Zr4Ni3PdBi4 (space group Fmm2) / r²SCAN+D3(BJ) (remark: doubtful: the cell and its end members may not have kept one structure) / energy of mixing from ZrNiBi and ZrPdBi in the Pmma structure 13.70 meV/atom